With LAK on r2SCAN geometries, we obtain for a Zn atom (neighbours O at 1.88, 1.91, 1.98 and 2.22 Å; nearest metal Zn at 2.93 Å; 3.91 Å from the defect) at interstitial H (charge +1; as a hydroxyl; nearest metals Zn at 2.5 Å, Ga at 2.5 Å, In at 2.6 Å, Zn at 2.6 Å and In at 2.9 Å) in amorphous InGaZnO4 (remark: such values missed their lab check; a learned potential made the glass; includes a lasting rearrangement of the glass) a C_Q (e²qQ/h) of ⁶⁷Zn of 35.8 MHz and an EFG tensor asymmetry of 0.48.